Relaxed structures from a DFT study of these cases:
- C on O's site with added H near the interface of amorphous HfO2 on amorphous InGaZnO4
- C on O's site near the interface of amorphous HfO2 on amorphous InGaZnO4

They can include metastable forms and reference structures, such as a clean host or a free molecule. Learned potentials proposed many of the starting structures, and made any amorphous part.

A periodic cell (CGa20HHf40In20O159Zn20, charge +5), relaxed in HSE06:
261
Lattice="11 0 0 0 11 0 0 0 26.3517" pbc="T T T"
O 7.917 1.141 0.085
O 6.078 8.485 0.142
In 1.805 9.405 0.216
O 5.312 0.132 0.425
Ga 0.94 4.538 0.613
O 3.479 8.275 0.715
In 9.587 2.261 0.815
O 10.41 5.749 0.837
Zn 5.357 2.092 0.94
O 0.246 8.114 1.175
O 4.469 4.993 1.634
O 7.729 9.817 1.554
O 7.385 5.685 1.716
Zn 7.152 7.759 1.696
In 9.788 9.774 1.73
In 1.981 1.145 1.845
O 1.853 5.698 1.814
In 4.912 9.659 1.785
O 0.992 3.036 1.941
O 0.812 10.38 1.931
Zn 7.37 0.711 2.036
O 3.785 2.163 2.124
Ga 9.171 5.616 2.217
In 3.666 6.784 2.273
O 6.668 2.578 2.384
Zn 3.028 3.924 2.412
Zn 6.085 4.433 2.53
Ga 0.687 6.936 2.519
O 9.38 0.903 2.647
O 9.39 3.753 2.589
O 8.967 7.591 2.55
O 5.429 7.873 2.825
O 3.296 10.531 2.831
O 5.984 10.952 3.311
O 2.015 7.945 3.413
Zn 4.41 1.084 3.612
Ga 1.679 9.84 3.595
Zn 8.162 2.706 3.711
O 10.577 5.967 3.694
In 0.293 3.874 3.78
O 1.348 0.763 4.099
O 2.289 4.084 4.226
O 5.894 4.968 4.439
O 3.85 6.471 4.605
In 9.323 7.648 4.639
O 10.646 9.352 4.564
In 10.32 0.622 4.672
In 5.957 7.099 4.713
Ga 6.997 10.292 4.664
O 7.432 8.557 4.818
O 10.256 2.795 5.215
O 8.378 0.336 5.318
O 3.951 1.987 5.348
Ga 2.914 7.838 5.296
O 7.287 2.821 5.404
In 3.912 4.446 5.41
O 2.348 9.573 5.422
O 7.893 6.205 5.835
In 2.364 0.711 5.995
Ga 7.06 4.528 5.95
Zn 5.7 1.878 6.066
O 5.986 10.831 6.123
O 1.345 7.211 6.223
O 4.705 8.112 6.434
Zn 0.491 9.347 6.433
O 10.265 6.873 6.637
O 0.379 0.377 6.656
C 0.507 6.588 6.928
Ga 10.065 3.076 7.023
Ga 7.819 0.578 7.102
O 5.527 4.754 7.051
Ga 4.932 9.796 7.224
H 2.218 3.911 7.313
O 3.026 4.455 7.311
O 8.638 4.317 7.542
O 3.4 10.782 7.62
Ga 8.723 6.184 7.676
Zn 5.413 6.719 7.651
O 6.5 1.755 7.834
O 9.157 1.743 7.896
O 0.622 3.45 7.927
O 8.586 10.133 7.936
O 0.323 9.07 8.379
Zn 0.902 5.345 8.498
O 7.242 7.007 8.483
In 10.394 0.04 8.642
Ga 4.447 4.301 8.79
O 5.798 10.031 8.801
Zn 1.716 2.388 9.134
In 7.686 3.006 9.087
Zn 5.265 1.04 9.223
O 4.361 6.176 9.158
O 3.77 2.621 9.304
O 9.982 6.306 9.252
In 7.549 8.959 9.259
Ga 2.689 10.286 9.285
O 1.316 0.431 9.526
Ga 10.788 8.052 9.824
O 3.43 8.685 9.842
O 6.114 4.309 9.868
O 1.977 5.302 10.086
Ga 2.927 6.905 10.41
O 3.982 0.141 10.495
O 9.752 0.78 10.488
O 9.242 8.788 10.54
O 6.618 1.685 10.555
In 6.143 6.35 10.589
O 8.718 3.689 10.791
Ga 9.403 5.43 10.81
O 1.212 7.772 10.94
O 6.333 8.491 10.913
O 1.38 2.53 11.044
Ga 4.73 9.427 11.014
In 8.051 0.546 11.509
Zn 0.451 0.669 11.495
In 3.4 1.915 11.477
O 8.015 6.306 11.581
Ga 1.57 4.289 11.674
O 4.323 6.657 11.72
Zn 6.686 3.303 11.783
O 10.8 4.979 11.902
O 3.439 3.919 12.032
In 8.613 8.336 12.532
O 0.367 9.969 12.507
In 9.7 3.128 12.665
Ga 1.005 8.27 12.824
O 4.438 9.549 12.799
Ga 4.315 5.245 12.882
O 7.835 2.066 12.993
O 6.061 4.549 13.102
O 7.78 10.309 13.064
O 10.824 1.552 13.248
O 2.806 1.082 13.267
O 10.377 7.447 13.314
O 1.957 6.698 13.384
O 1.212 3.933 13.594
Zn 5.739 8.556 13.697
Zn 7.651 5.737 13.75
O 7.28 7.589 13.853
Zn 10.486 10.67 14.019
O 9.333 4.598 14.058
Hf 0.192 5.711 14.141
Zn 3.246 10.331 14.117
Hf 1.534 2.129 14.453
Hf 7.45 0.911 14.732
O 4.192 5.536 14.692
O 1.865 8.88 14.679
O 5.699 2.256 15.142
Hf 2.974 7.191 15.226
O 9.084 10.889 15.335
Hf 5.565 4.232 15.445
O 4.737 8.227 15.364
O 0.762 0.322 15.508
O 8.519 2.339 15.742
O 7.277 5.132 15.676
O 2.968 2.666 15.83
O 1.624 5.724 15.779
O 6.112 10.794 15.78
O 0.233 2.788 15.94
O 10.178 6.013 15.918
O 3.358 10.739 16.038
Hf 9.137 4.286 16.23
Hf 4.539 1.243 16.546
Hf 10.094 1.185 16.567
Hf 1.361 9.729 16.72
Hf 5.855 9.021 16.849
O 7.532 8.024 16.993
O 2.427 7.873 17.118
O 10.831 8.266 17.147
O 5.355 4.344 17.383
Hf 0.603 6.406 17.425
Hf 1.782 3.354 17.468
O 10.883 4.346 17.643
O 10.516 10.619 17.827
O 5.886 1.491 18.047
O 8.301 4.671 18.006
O 5.1 7.424 17.979
O 3.493 2.267 18.244
Hf 6.781 6.147 18.206
Hf 9.083 8.765 18.165
O 9.391 2.029 18.282
O 2.297 10.253 18.364
O 2.11 5.158 18.53
O 5.118 9.954 18.553
O 8.004 10.418 18.58
O 1.062 1.973 18.651
Hf 3.566 8.515 19.028
Hf 5.234 3.223 19.134
Hf 9.857 3.839 19.326
O 8.153 7.218 19.253
O 10.638 6.127 19.351
Hf 9.703 0.481 19.615
Hf 6.355 0.286 19.736
Hf 2.575 0.859 19.654
O 1.727 7.781 19.724
O 5.918 5.306 19.783
O 10.037 8.873 20.014
O 6.866 2.539 20.156
O 4.585 1.314 20.364
Hf 1.433 5.772 20.368
O 0.525 0.188 20.625
O 8.704 4.846 20.614
O 3.006 9.953 20.642
O 9.726 2.243 20.744
O 0.478 4.042 20.73
O 4.324 7.651 20.706
O 4.169 3.883 20.755
O 8.155 0.209 20.922
Hf 9.335 6.782 20.923
Hf 0.847 9.134 21.056
O 2.298 2.009 21.359
Hf 4.73 5.752 21.547
O 6.025 9.984 21.463
Hf 7.515 3.615 21.7
Hf 0.413 2.247 21.835
O 0.248 7.045 21.791
O 7.949 7.903 21.916
O 2.617 5.948 22.004
Hf 4.144 2.356 22.241
Hf 4.216 9.312 22.218
O 6.528 5.28 22.396
Hf 7.93 9.882 22.413
O 2.139 8.695 22.641
O 10.1 9.594 22.617
O 4.067 0.304 22.831
O 6.175 2.477 22.853
O 9.012 5.782 22.925
O 8.706 2.994 23.22
O 4.186 4.317 23.168
O 5.144 7.452 23.157
Hf 1.637 6.959 23.447
O 0.652 0.886 23.483
O 0.431 3.437 23.5
Hf 7.307 6.84 23.526
O 8.564 0.191 24.04
O 7.233 8.85 24.143
O 3.271 2.203 24.272
Hf 9.772 4.454 24.263
Hf 10.451 10.495 24.362
O 6.184 0.363 24.516
Hf 7.307 2.091 24.544
O 3.963 9.414 24.513
O 0.159 6.086 24.615
Hf 4.197 0.393 24.841
O 3.071 6.405 24.866
O 0.671 8.718 24.934
Hf 1.25 2.17 24.987
Hf 4.12 4.353 25.065
O 5.7 5.846 25.225
Hf 4.643 7.648 25.195
O 8.467 6.549 25.301
O 5.592 2.984 25.602
O 8.305 3.697 25.59
Hf 10.226 7.375 25.845
Hf 7.294 10.117 25.771
O 10.81 3.465 25.919
O 9.357 9.353 25.921
O 10.869 0.907 25.978
O 2.343 3.821 25.972
O 2.458 0.429 26.144
Zn 7.211 5.156 26.203

A periodic cell (CGa20HHf40In20O159Zn20, charge +4, net moment 1 μB), relaxed in HSE06:
261
Lattice="11 0 0 0 11 0 0 0 26.3517" pbc="T T T"
O 7.862 1.043 0.043
O 6.003 8.464 0.19
In 1.77 9.404 0.207
O 4.525 5.663 0.388
O 5.109 0.141 0.487
In 9.434 2.269 0.776
Ga 0.974 4.423 0.763
O 3.405 8.282 0.772
O 10.546 5.755 0.949
Zn 5.205 2.069 0.982
O 0.246 8.155 1.161
O 7.712 9.806 1.531
Zn 6.952 7.593 1.647
O 7.179 5.504 1.736
In 4.78 9.617 1.844
In 9.753 9.77 1.767
In 1.976 1.168 1.857
O 0.763 10.477 1.89
Zn 7.254 0.661 1.955
O 1.941 5.561 1.997
In 3.803 6.56 2.048
Ga 9.024 5.574 2.093
O 6.7 2.566 2.194
O 1.028 3.078 2.202
O 8.817 7.487 2.189
O 3.715 2.227 2.295
Ga 0.637 6.845 2.39
O 9.349 3.79 2.548
O 9.207 1.024 2.702
Zn 6.103 4.252 2.825
Zn 2.81 3.832 2.943
O 5.291 7.781 2.956
O 3.178 10.524 2.962
O 5.886 10.981 3.201
O 1.854 7.948 3.335
O 4.416 4.92 3.42
Zn 8.166 2.607 3.638
Ga 1.476 9.916 3.613
O 10.479 6.086 3.661
Zn 4.274 0.995 3.788
In 0.037 3.988 3.897
O 10.291 9.475 3.977
O 1.202 0.777 4.227
In 9.071 7.742 4.258
In 10.097 0.563 4.656
Ga 6.79 10.468 4.695
O 7.353 8.779 4.803
O 6.826 3.329 4.877
O 1.847 4.287 4.881
O 7.826 6.188 4.893
In 5.836 7.31 4.968
Ga 2.312 7.757 5.076
O 9.993 2.691 5.153
O 3.798 2.234 5.377
O 8.078 0.561 5.479
In 3.909 4.496 5.459
O 3.663 6.75 5.482
O 1.812 9.432 5.495
O 5.364 0.051 5.728
Zn 5.669 2.056 5.923
Ga 7.291 4.761 5.917
In 2.115 0.966 6.147
O 5.641 5.487 6.224
O 0.836 6.803 6.191
C 10.798 7.278 6.531
O 0.062 0.274 6.676
Zn 0.181 9.381 6.672
O 5.367 8.282 6.853
Ga 10.342 2.876 6.955
Zn 1.57 4.48 6.997
O 10.7 4.655 7.201
Ga 4.955 10.01 7.181
Ga 7.768 0.667 7.349
O 1.198 2.486 7.421
Zn 4.421 6.664 7.43
H 7.333 7.274 7.358
O 8.152 4.669 7.534
O 3.353 4.761 7.532
O 6.498 2.099 7.648
O 3.258 10.698 7.601
Ga 9.482 5.972 7.777
O 9.149 1.99 8.026
O 8.026 7.297 8.028
O 8.902 10.282 7.965
O 6.338 10.582 8.312
O 0.791 8.905 8.504
In 10.42 0.373 8.821
In 7.593 3.322 9.048
Ga 2.338 9.893 9.025
In 7.72 9.066 9.12
Zn 5.338 1.305 9.167
Zn 1.952 2.205 9.189
O 4.455 6.442 9.307
Ga 4.032 4.524 9.373
O 10.267 6.386 9.408
O 3.839 2.661 9.464
O 1.352 0.3 9.667
Ga 10.948 8.07 9.947
O 5.967 4.464 10.047
O 3.457 8.797 9.96
O 6.795 1.867 10.416
O 2.477 5.202 10.358
O 9.396 8.944 10.473
O 4.422 0.302 10.574
In 6.176 6.509 10.645
Ga 3.032 6.999 10.621
O 6.326 8.664 10.594
O 9.848 1.023 10.689
O 8.701 3.867 10.795
Ga 9.544 5.521 10.89
O 1.508 2.479 11.069
O 1.336 7.772 11.11
Ga 4.758 9.585 11.061
O 8.127 6.544 11.393
In 8.031 0.629 11.471
In 3.519 1.809 11.603
Zn 0.566 0.611 11.655
Zn 6.743 3.425 11.784
Ga 1.726 4.2 11.778
O 10.924 4.903 11.924
O 4.46 6.724 11.917
O 3.614 3.757 12.291
In 8.769 8.424 12.482
In 9.714 3.095 12.589
O 0.189 9.865 12.569
O 4.521 9.557 12.846
O 7.795 2.097 12.991
Ga 4.441 5.216 12.958
Ga 1.029 8.247 12.979
O 7.855 10.344 12.996
O 2.647 0.902 13.248
O 6.211 4.62 13.203
O 10.79 1.539 13.317
O 10.408 7.332 13.303
O 2.005 6.621 13.465
O 1.277 3.854 13.648
O 7.379 7.629 13.741
Zn 5.771 8.485 13.724
Zn 7.777 5.808 13.897
O 9.361 4.553 14.046
Zn 10.369 10.675 14.054
Hf 0.252 5.618 14.165
Zn 3.299 10.256 14.181
Hf 1.507 2.038 14.511
Hf 7.409 0.929 14.733
O 1.888 8.828 14.677
O 4.251 5.486 14.776
O 5.669 2.228 15.143
Hf 3.005 7.112 15.28
O 4.748 8.199 15.36
O 8.999 10.867 15.386
O 0.704 0.265 15.536
Hf 5.657 4.208 15.465
O 8.464 2.332 15.77
O 7.331 5.19 15.77
O 1.656 5.642 15.842
O 6.081 10.78 15.765
O 2.931 2.577 15.866
O 10.211 5.972 15.917
O 0.179 2.747 15.959
O 3.34 10.703 16.075
Hf 9.185 4.245 16.266
Hf 10.042 1.145 16.604
Hf 4.522 1.22 16.583
Hf 1.338 9.702 16.758
Hf 5.851 9.012 16.87
O 7.529 8.025 16.959
O 2.416 7.848 17.127
O 10.82 8.236 17.142
O 5.373 4.281 17.38
Hf 1.78 3.331 17.498
Hf 0.605 6.384 17.457
O 10.886 4.314 17.664
O 10.498 10.586 17.842
O 8.322 4.603 18.026
O 5.103 7.4 17.964
O 5.872 1.462 18.066
Hf 6.776 6.094 18.186
Hf 9.063 8.745 18.159
O 9.373 1.977 18.321
O 3.482 2.248 18.277
O 2.26 10.247 18.384
O 2.11 5.129 18.557
O 5.096 9.934 18.562
O 7.972 10.386 18.581
O 1.047 1.976 18.691
Hf 3.558 8.492 19.051
Hf 5.224 3.201 19.173
O 8.15 7.176 19.219
Hf 9.857 3.783 19.349
O 10.62 6.104 19.344
Hf 9.689 0.42 19.662
Hf 2.561 0.838 19.706
O 5.874 5.272 19.737
O 1.696 7.757 19.702
Hf 6.33 0.262 19.77
O 10.01 8.908 19.997
O 6.85 2.495 20.186
O 4.564 1.282 20.395
Hf 1.413 5.756 20.384
O 0.526 0.168 20.639
O 8.687 4.791 20.604
O 2.998 9.916 20.639
O 4.292 7.607 20.695
O 9.708 2.201 20.792
O 4.163 3.841 20.79
O 0.455 4.027 20.759
O 8.127 0.165 20.934
Hf 9.298 6.725 20.923
Hf 0.827 9.115 21.047
O 2.278 1.994 21.404
O 5.995 9.945 21.477
Hf 4.711 5.719 21.584
Hf 7.528 3.563 21.735
O 0.209 7.034 21.765
Hf 0.395 2.251 21.888
O 7.927 7.853 21.876
O 2.582 5.928 22.001
Hf 4.129 2.338 22.305
O 6.551 5.243 22.302
Hf 4.19 9.242 22.261
Hf 7.894 9.799 22.403
O 2.103 8.691 22.629
O 10.076 9.573 22.601
O 4.026 0.239 22.861
O 6.163 2.42 22.881
O 9.021 5.716 22.907
O 5.086 7.432 23.129
O 4.19 4.299 23.192
O 8.676 2.99 23.304
Hf 1.584 6.957 23.44
O 0.63 0.858 23.494
O 0.385 3.422 23.565
Hf 7.32 6.742 23.565
O 8.502 0.152 24.009
O 7.268 8.761 24.161
O 3.263 2.169 24.316
Hf 9.715 4.489 24.373
Hf 10.399 10.472 24.351
O 6.115 0.311 24.588
Hf 7.284 2.018 24.564
O 0.147 6.08 24.635
O 3.932 9.294 24.581
O 3.002 6.341 24.747
Hf 4.124 0.276 24.869
O 5.976 5.885 24.868
O 0.637 8.712 24.915
Hf 1.194 2.137 25.019
Hf 4.021 4.337 25.133
O 8.579 6.357 25.318
Hf 4.635 7.44 25.252
O 5.599 3.084 25.701
O 8.285 3.604 25.696
Hf 7.277 10.031 25.78
Hf 10.211 7.368 25.867
O 9.33 9.32 25.896
O 10.76 0.915 25.953
O 10.808 3.454 26.027
O 2.321 3.692 26.081
O 2.37 0.445 26.153
Zn 6.836 4.84 26.263

A periodic cell (CGa20HHf40In20O159Zn20, charge +3), relaxed in HSE06:
261
Lattice="11 0 0 0 11 0 0 0 26.3517" pbc="T T T"
O 7.883 0.998 0.088
O 6.069 8.382 0.105
In 1.77 9.313 0.236
O 4.557 5.557 0.335
O 5.208 0.095 0.479
Ga 0.951 4.336 0.722
O 3.449 8.207 0.675
In 9.514 2.155 0.852
O 10.468 5.621 0.92
Zn 5.302 2.034 1.009
O 0.253 7.99 1.169
O 7.67 9.699 1.538
O 7.258 5.467 1.631
Zn 7.077 7.548 1.611
In 1.946 1.079 1.839
In 4.883 9.553 1.78
O 1.951 5.465 1.923
In 3.801 6.481 1.95
In 9.733 9.535 1.93
O 0.798 10.29 1.891
O 0.905 2.918 2.037
Zn 7.305 0.563 2.078
O 3.712 2.179 2.193
Ga 9.04 5.454 2.216
O 6.632 2.456 2.411
Ga 0.632 6.704 2.423
O 9.334 0.731 2.543
O 8.862 7.443 2.45
O 9.241 3.584 2.627
O 5.333 7.726 2.72
O 3.271 10.477 2.783
Zn 2.989 3.765 2.935
Zn 6.268 4.325 2.954
O 1.863 7.872 3.301
O 5.899 10.821 3.402
O 4.515 5.02 3.487
O 10.511 5.819 3.606
Ga 1.704 9.809 3.552
Zn 4.333 0.976 3.69
In 0.116 3.793 3.812
Zn 8.034 2.495 3.896
H 2.434 7.486 4.029
O 1.25 0.699 4.057
O 10.315 9.299 4.162
O 7.443 5.807 4.365
In 10.178 0.525 4.5
O 2.009 4.086 4.567
In 5.723 7.143 4.644
In 9.017 7.421 4.615
Ga 6.849 10.356 4.89
O 3.525 7.04 5.035
O 7.214 8.587 4.978
O 6.637 3.238 5.105
O 8.137 0.74 5.154
O 10.137 2.633 5.188
O 3.768 1.766 5.36
O 2.16 9.606 5.411
In 3.579 4.969 5.535
Ga 7.111 4.794 5.894
Zn 0.169 9.094 5.963
In 2.066 0.791 6.088
Zn 5.399 2.155 6.191
O 5.565 5.759 6.302
Ga 3.137 8.335 6.253
O 5.988 0.143 6.354
O 10.997 10.957 6.401
Ga 9.679 6.021 6.822
O 4.808 8.637 6.886
Ga 10.581 2.961 6.956
Ga 7.745 0.989 7.063
O 0.028 4.728 7.143
O 8.305 4.803 7.273
C 0.68 7.774 7.35
O 3.247 4.622 7.517
O 1.949 7.534 7.522
O 1.067 2.022 7.565
O 8.416 10.376 7.645
Zn 5.721 7.106 7.731
Ga 4.985 10.302 7.651
O 3.219 10.854 7.724
O 6.543 2.256 7.82
O 9.247 2.031 7.892
O 10.918 7.07 8.071
Zn 1.556 5.359 8.174
In 10.277 0.16 8.342
O 7.306 7.408 8.732
O 0.727 9.734 9.041
Zn 2.006 2.439 9.136
In 7.862 3.595 9.055
Ga 4.261 4.706 9.119
O 4.535 6.656 9.227
O 5.884 10.635 9.203
In 7.757 9.315 9.328
Ga 2.473 10.264 9.314
Zn 5.618 1.684 9.538
O 3.887 2.889 9.576
O 6.094 4.637 9.658
O 2.44 5.553 9.941
O 3.733 9.173 10.06
O 9.508 4.261 10.163
O 9.405 10.477 10.165
O 2.096 0.732 10.307
In 6.349 6.64 10.505
Ga 3.268 7.338 10.497
O 7.427 2.14 10.581
O 9.65 7.786 10.583
Ga 0.031 8.976 10.588
Ga 9.664 5.962 10.806
O 1.168 3.062 10.854
O 1.587 7.904 11.124
O 6.608 8.859 11.082
Ga 5.111 10.078 11.076
O 5.003 1.025 11.336
Ga 1.75 4.721 11.426
In 3.249 2.09 11.584
In 8.388 0.592 11.682
O 8.016 6.083 11.668
Zn 0.805 0.615 11.761
O 0.107 5.427 11.924
O 4.581 6.774 11.886
Zn 6.319 2.662 12.139
In 10.275 3.406 12.129
O 3.294 4.087 12.215
O 0.349 9.776 12.28
O 10.17 1.406 12.43
In 8.562 8.002 12.639
O 4.486 9.7 12.789
O 8.543 9.974 12.934
Ga 4.406 5.286 12.962
Ga 1.148 8.134 12.974
O 2.207 1.098 13.118
O 7.12 1.309 13.226
O 5.943 4.213 13.205
Zn 5.496 8.248 13.443
O 2.071 6.527 13.492
O 10.469 7.442 13.52
Zn 7.601 5.442 13.611
O 0.901 3.632 13.718
O 9.359 4.458 13.825
O 7.053 7.315 13.811
Zn 10.103 10.339 13.848
Zn 3.166 10.396 13.918
Hf 0.227 5.582 14.187
O 1.897 8.841 14.61
Hf 1.237 1.922 14.769
O 4.233 5.501 14.804
Hf 6.813 0.901 15.1
O 0.106 0.056 15.253
Hf 2.977 7.151 15.312
O 4.698 8.176 15.284
O 5.106 2.186 15.384
Hf 5.534 4.141 15.507
O 2.612 0.199 15.584
O 7.283 4.997 15.577
O 8.284 10.677 15.633
O 10.503 2.476 15.718
O 7.938 2.295 15.942
O 1.602 5.722 15.862
O 10.114 5.849 15.891
O 5.384 10.687 15.966
O 2.464 2.682 16.127
Hf 9.074 4.076 16.09
Hf 9.542 0.895 16.563
Hf 1.286 9.84 16.657
Hf 4.054 1.084 16.81
Hf 5.825 8.841 16.825
O 7.507 7.857 17.003
O 2.384 8.066 17.114
O 10.728 8.244 17.08
O 5.428 4.32 17.446
Hf 0.452 6.374 17.396
O 10.939 4.196 17.574
O 10.71 10.697 17.787
Hf 1.826 3.464 17.863
O 8.351 4.571 17.92
O 5.023 7.287 17.867
O 2.626 10.69 18.023
O 5.73 1.355 18.078
Hf 6.803 6.014 18.179
Hf 9.033 8.663 18.183
O 9.317 1.895 18.325
O 3.469 2.342 18.454
O 8.097 10.415 18.46
O 2.122 5.334 18.586
O 5.225 9.732 18.627
O 1.006 2.129 19.029
Hf 3.585 8.434 19.044
Hf 5.312 3.163 19.192
Hf 9.86 3.666 19.254
O 10.572 6.14 19.276
O 8.136 7.151 19.277
Hf 6.332 0.187 19.75
Hf 9.759 0.363 19.667
O 1.655 7.855 19.7
Hf 2.575 0.836 19.823
O 5.903 5.272 19.758
O 10.036 9.078 19.925
O 6.904 2.43 20.186
O 4.605 1.204 20.447
Hf 1.37 5.872 20.403
O 8.659 4.68 20.487
O 3.012 9.899 20.538
O 0.619 0.15 20.648
O 0.41 4.121 20.734
O 4.276 7.533 20.651
O 9.717 2.163 20.798
O 4.248 3.775 20.799
O 8.147 0.079 20.882
Hf 9.274 6.552 20.927
Hf 0.783 9.125 21.106
O 2.335 2.031 21.489
O 6.026 9.874 21.479
Hf 4.742 5.657 21.585
Hf 7.617 3.481 21.758
O 0.167 7.037 21.752
Hf 0.428 2.309 21.86
O 8.02 7.793 21.878
O 2.575 5.899 21.99
Hf 4.205 2.291 22.334
O 6.592 5.168 22.278
Hf 4.217 9.192 22.252
Hf 7.938 9.741 22.399
O 2.137 8.652 22.603
O 10.133 9.552 22.581
O 9.022 5.548 22.835
O 4.036 0.18 22.855
O 6.232 2.377 22.893
O 5.127 7.369 23.068
O 4.217 4.258 23.183
O 8.754 2.875 23.323
O 0.615 0.841 23.446
O 0.447 3.413 23.542
Hf 7.355 6.677 23.542
Hf 1.611 6.922 23.464
O 8.546 0.074 24.03
O 7.307 8.706 24.125
O 3.341 2.111 24.334
Hf 9.735 4.406 24.393
Hf 10.438 10.428 24.38
O 4.019 9.229 24.503
O 6.161 0.255 24.572
Hf 7.338 1.958 24.602
O 0.172 6.01 24.612
O 3.028 6.301 24.718
O 6.011 5.835 24.828
Hf 4.173 0.206 24.874
O 0.67 8.629 24.906
Hf 1.228 2.064 24.984
Hf 4.039 4.252 25.128
O 8.618 6.301 25.227
Hf 4.684 7.384 25.215
O 5.639 3.021 25.705
O 8.3 3.549 25.683
Hf 7.325 9.975 25.782
O 10.836 0.818 25.927
Hf 10.237 7.284 25.856
O 9.357 9.226 25.916
O 10.8 3.338 25.965
O 2.304 3.663 26.007
O 2.411 0.346 26.119
Zn 6.856 4.781 26.23
